According to ωB97M-V//ωB97X-D3(BJ), the gas-phase dissociation Sn(vinyl)2⁺ → Sn(vinyl)⁺ + C2H3 (remark: not checked against measurements) has a D(0 K) of 1.76 eV.
At the r²SCAN-D4//ωB97X-D3(BJ) level, the MoHCl + H channel of gas-phase MoH2Cl dissociation (remark: not checked against measurements) shows a BDE at 0 K of 2.48 eV.
According to LAK, LaSn (space group Cmcm) (r2SCAN structure, axes c < a < b) has a vF (Fermi-surface average) of 4.28 ×10⁵ m/s.
According to DD-r²SCAN, O-site S in α-alumina (total spin moment of 0 μB in the +2 charge state and 1 μB in the +1 charge state) (remark: one charge is never the lowest (negative U); a lower electronic state was found; one vibration describes it poorly; such values missed their lab check) has a HR factor, q = +2, starting at the q = +1 geometry of 33, an effective phonon frequency ħΩ for charge state +2 in the +2/+1 configuration coordinate diagram of 79 meV, a HR factor, q = +1, starting at the q = +2 geometry of 87, an effective phonon frequency ħΩ for charge state +1 in the +2/+1 configuration coordinate diagram of 39 meV and an emission FWHM at 0 K for electron capture in charge state +2 of 0.98 eV.
At the r²SCAN+rVV10//rev-vdW-DF2 level, RhF(ads) → Rh(ads) + F(ads) on Si-covered Rh(111) (15.9 Si atoms/nm²) (surface cell area 1.01 nm²) (remark: the same calculation in rev-vdW-DF2 missed its lab check on clean surfaces' barriers; the slab's lower magnetic state isn't used) shows an activation barrier relative to the adsorbed reactant of 0.31 eV, an Ea of the reverse step, with the products adsorbed apart as the reference of 1.12 eV and a change in transition-state energy from the clean surface, with both energies relative to the gas of -2.23 eV.
According to HSE06 (partly with r²SCAN force constants) + T-matrix and Boltzmann transport, F at a substitutional site in carbon (C) (space group Fd-3m, #227) (charge state +2, 1 unpaired electron, free-carrier scattering neglected) (remark: the same calculation in r2SCAN missed its lab check on dopants that give free carriers; leaves out scattering by the defect's spin or reorientation; from a small supercell, whose images affect the defect strongly) has a defect density required to reduce the lattice thermal conductivity by 10% at 300 K of 1.4e+18 cm⁻³ and a defect density required to reduce the lattice thermal conductivity by 50% at 300 K of 2e+19 cm⁻³.
At the binary-encounter-Bethe (BEB) theory on Hartree-Fock orbitals with an ωB97M-V threshold level, gaseous InH2Cl (name: chlorodihydridoindium) (remark: not checked against measurements) shows a total EI cross section (100 eV) of 7.73 Å², a total EI cross section (200 eV) of 6.18 Å², a total EI cross section (500 eV) of 3.72 Å² and a total EI cross section (1000 eV) of 2.29 Å².
At the CCSD(T)//ωB97X-D3(BJ) level, the gas-phase ion-pair dissociation e⁻ + CoCl(NH2) → Co(NH2)⁺ + Cl⁻ + e⁻ (remark: not checked against measurements) shows a thermodynamic energy threshold E_thr at 0 K of 8.33 eV.
According to HSE06 ΔSCF on r²SCAN+rVV10 geometries, an O atom (in C5H13OSi; bonded to C and Si; accepting 2 H bonds from O) of the adsorbed product of the step O-SiMe2(NMe2)* + iPrOH → O-SiMe2(OiPr)* + HNMe2 (earlier: SiMe2(NMe2)2 binds at O-H and loses NMe2 as HNMe2) on (101) face of alpha-cristobalite SiO2 carrying 4.9 hydroxyls per square nanometre as single silanols (θ = 0.61 nm⁻²) (remark: not checked against measurements; the product may have lower forms) has a core-level O 1s binding-energy shift (relative to O bonded to H and C in gaseous iPrOH) of -0.42 eV.
According to r²SCAN, a Ga atom (bonded to 5 O; 3.67 Å from the defect) at an O vacancy (charge 0; the missing O was bonded to 1 In, 1 Ga and 1 Zn; nearest metals Ga at 1.5 Å, Zn at 1.8 Å, In at 1.8 Å, In at 3.4 Å and Zn at 3.4 Å) in amorphous InGaZnO4 quenched at 3 K/ps (remark: not checked against measurements; a learned potential made the glass; with the core hole its sign may differ) has an initial-state chemical shift of the Ga 1s binding energy from its mean in the defect-free film of 0.00 eV and an initial-state ΔBE(Ga 1s) vs. the same atom without the defect of -0.01 eV.
At the harmonic transition-state theory on optB88-vdW//rev-vdW-DF2 level, Al(CH3)* + H* → Al* + CH4* on the Ru(10-11) surface (remark: the same calculation in rev-vdW-DF2 missed its lab check on barriers; a lower path, on which other bonds change too, may exist) shows a log10 of the site-normalized forward rate constant in s⁻¹ at unit coverages, 200 °C of -5.6, a log10 of the site-normalized forward rate constant in s⁻¹ at unit coverages, 300 °C of -2.3, a log10 of the site-normalized forward rate constant in s⁻¹ at unit coverages, 400 °C of 0.0 and a log10 of the reverse rate constant in s⁻¹ at 300 °C, per site at unit coverages of 1.5.
At the optB88-vdW//r²SCAN+rVV10 level, the reaction Hf(MeCp)2Me(OMe) → Hf(MeCp)2(OMe)* + Me* (Hf(MeCp)2Me(OMe) = methoxo(methyl)bis(methylcyclopentadienyl)hafnium) at a full inhibitor layer of butylphosphonic acid (bound by BuPO3H2 → PC4H10O3* + ½ H2; 5.4 per nm²), less one molecule per cell, on bare W(110) surface (1.48 nm² supercell) (remark: not checked against measurements; from a constrained structure, not a true saddle; the inhibitors move aside, over an unknown barrier; the reference layer relaxed to a lower form) shows an ETS relative to the separated reactants of 5.79 eV, an ETS − EIS, with the adsorbed state as initial state (IS) of 6.66 eV and a ΔETS, inhibited minus uninhibited surface, each at its best site of 8.21 eV.
According to CCSD(T)//ωB97X-D3(BJ), gaseous ZnH(SiMe3) (name: hydrido(trimethylsilyl)zinc) (remark: not checked against measurements) has an ionisation energy (vertical) of 8.63 eV and a first adiabatic ionization energy of 8.05 eV.
At the r²SCAN level, Cu3Al (space group Pmmn) (with the a axis shorter than b) (remark: not checked against measurements) shows a squared Drude plasma frequency (ħω_p)² along a of 81.6 eV², a b-axis Drude plasma energy squared of 58.0 eV² and a (ħω_p,c)² of 61.2 eV².
At the optB86b-vdW level, a bilayer of MoSSe (S-Mo-Se from the bottom) on MoSSe (Se-Mo-S from the bottom) in AbA CbC stacking (stacking sequence read from the bottom up, capital letters denote anions) (remark: not checked against measurements; sensitive to the choice of valence shells) shows an energy measured from that of the AbA BaB registry of 8.11 meV per unit cell and a d_int (distance between the layers' facing atomic planes) of 3.033 Å.
At the r²SCAN-D4//ωB97X-D3(BJ) level, the gas-phase ion-pair formation e⁻ + Y(EtCp)3 → Y(EtCp)2⁺ (rearranged) + EtCp⁻ + e⁻ (remark: not checked against measurements) shows a thermodynamic energy threshold E_thr at 0 K of 6.52 eV.
According to PBE0-D3(BJ), the gas-phase reaction InMe2(OCH2CF3) → InMe2 + OCH2CF3 (remark: not checked against measurements) has a BDE at 298 K of 341.1 kJ/mol and a reaction entropy at 298 K and 1 bar of 186 J/(mol K).
According to B2GP-PLYP-D3(BJ)//ωB97X-D3(BJ), the gas-phase dissociative ionization e⁻ + AsFBr2 → AsBr2 + F⁺ + 2 e⁻ (remark: not checked against measurements) has a thermodynamic energy threshold E_thr at 0 K of 21.74 eV.
According to r²SCAN, interstitial N in monoclinic HfO2 (space group P21/c) (charge +3) has an atoms-in-molecules (AIM) charge of one oxygen atom 3.3 Å from the defect's center of -1.35 e, an atoms-in-molecules (AIM) charge of one oxygen atom 4.2 Å from the defect's center of -1.32 e and an atoms-in-molecules (AIM) charge of one oxygen atom 4.4 Å from the defect's center of -1.31 e.
According to B2GP-PLYP-D3(BJ)//ωB97X-D3(BJ), the reaction BF(OH)(g) + e⁻ → BF⁺(g) + OH⁻(g) + e⁻ (remark: not checked against measurements) has a thermodynamic energy threshold E_thr at 0 K of 13.24 eV.
According to PBE0-D3(BJ)//ωB97X-D3(BJ), the gas-phase dissociative ionization e⁻ + LaMe2 → LaMe + CH3⁺ + 2 e⁻ (remark: not checked against measurements) has a thermodynamic energy threshold E_thr at 0 K of 12.54 eV.
According to HSE06 ΔSCF, a Hf atom (bonded to 7 O at 1.99 to 2.45 Å; 0.6 Å into the amorphous HfO2 from the interface) in a stack of simulation model 2 of a non-crystalline HfO2 layer over non-crystalline SiO2 (remark: atoms' shifts narrowly missed their lab check; one small model of the interface; the frozen core made Hf's shifts 21% too large in test molecules) has a Hf 4f core-level shift with respect to the mean binding energy in the a-HfO2 interior of 0.45 eV.
At the ωB97M-V//r²SCAN+rVV10 level, adsorption structure of HfCl4 on bare, non-hydroxylated β-Ga2O3(010) (adsorbed without dissociation, 0.73/nm²) (remark: not checked against measurements; the surface is metastable, as it has a lower form; at best metastable, as a reacted form is lower in r2SCAN+rVV10; a bond of the surface opens) shows an adsorbate binding energy Eb (more negative = stronger binding) of -4.02 eV.
According to transition-state theory on HSE06-D3(BJ)//r²SCAN+rVV10, octylphosphonic acid adsorbed on a-Si3N4 with 4.3 NH2/nm² and 4.3 NH/nm² (A = 2.33 nm², P = 10 Pa) (remark: not checked against measurements; one patch of a glass that a learned potential made; the slab has a lower form) has a log10 θeq of the intact molecule at 250 °C, neglecting reactions of 0.0.
According to r²SCAN+rVV10, (In, Mo) co-doped anatase TiO2 (2 In_Ti + 1 Mo_Ti in 8 f.u.) (relaxed to zero stress, lowest-energy configuration sampled, SG P1) (remark: not checked against measurements) has a mean titanium–ligand distance of 1.939 Å, a Ti-site ECoN of 5.7, a mean indium–ligand distance of 2.132 Å, an In-site ECoN of 5.9, a mean molybdenum–ligand distance of 1.890 Å and a Mo-site ECoN of 5.5.
At the rev-vdW-DF2 level, the reaction ScCl3* + H* → ScCl2* + HCl* on Al/Sc-terminated Al3Sc(111) precovered with 10.3 H per nm² (surface cell area 1.16 nm²) (remark: the barrier may be far too high, as the path may not begin at the reactant's lowest pose; the layer rearranges into a higher form than its reference, and a lower one may exist; the saddle is mainly another motion than the bond's breaking) shows a dTS(Sc-Cl), breaking bond of 4.11 Å, a dTS(Cl-H), forming bond of 1.31 Å, a magnitude of the TS imaginary frequency with the slab atoms held fixed of 182 cm⁻¹, a net Bader charge on the adsorbate in the activated complex of 0.09 e and a change in forward activation energy on including zero-point energy of 0.00 eV.
At the ωB97M-V//r²SCAN+rVV10 level, AlMe3 adsorbed on Ge(100)-(2×1), with one SH and one H on each dimer, and every SH on the same side of the row (adsorbed without dissociation, 0.78/nm²) (remark: not checked against measurements; counts from the monomer, though the vapour can be largely dimers; at best metastable, as a reacted form is lower in r2SCAN+rVV10) shows an adsorbate binding energy Eb (more negative = stronger binding) of -0.78 eV.
According to HSE06-D3(BJ) on r²SCAN+rVV10 geometries, an R-type WSe2 homobilayer with AbA BcB stacking (P⊥ = 1 GPa, sites bottom → top, anions uppercase) (remark: not checked against measurements) has a potential step (top vacuum minus bottom vacuum) of -58.7 mV.
According to HSE06 (relaxed in HSE06), nitrogen incorporated in place of oxygen in an amorphous oxide of In, Ga and Zn in the atomic ratio 4:2:3 (n-type limit (EF at the CBM), chemical potentials set by ½N2 and ½O2, original first shell of the O site: Zn at 1.94 Å, In at 2.12, 2.24 and 2.28 Å) (remark: a learned potential made the glass; not checked against measurements, and a related check on crystals missed; one site in one model) has an E_f (q = +1) of 5.45 eV, an E_f (q = 0) of 4.81 eV and an E_f (q = -1) of 3.81 eV.
At the rev-vdW-DF2 level, CH on Mo(111) (surface cell area 1.2 nm²) (remark: the surface itself rearranges; at best metastable in rev-vdW-DF2) shows an integral formation energy per adsorbate at 10.0 nm⁻², CH4(g)/H2(g) references of 0.80 eV, an integral formation energy per adsorbate at 10.8 nm⁻², CH4(g)/H2(g) references of 0.91 eV and an integral formation energy per adsorbate at 11.6 nm⁻², CH4(g)/H2(g) references of 0.99 eV.
According to RPBE//rev-vdW-DF2, the elementary step SiClOH* → OH* + SiCl* over the Si termination of hexagonal MoSi2(10-11) has an activation barrier relative to the adsorbed reactant of 0.17 eV.
At the r²SCAN-D4/SMD//B3LYP-D4 level, the aqueous cleavage of the Nb-N bond of NbO(OH)2-NHNbO(OH)2 (a cluster model of the oxidised surface of a nitride of Nb) by OH⁻ (3 further explicit waters, etchant at 1 mol/L, hydrolysis) (remark: this method missed its lab check; includes the metal's uptake of water; the metal may hold too few waters; forms with a further bridge, which can be much lower, were left out) shows a Gibbs free energy of the reactant complex relative to the separated reactants at 25 °C of -119.6 kJ/mol, a Gibbs free energy of activation for Nb–N bond cleavage at 25 °C relative to the separated reactants of -70.7 kJ/mol and a relative free energy of the product complex (PC) at 25 °C, with the sum of the isolated reactants set to zero of -153.7 kJ/mol.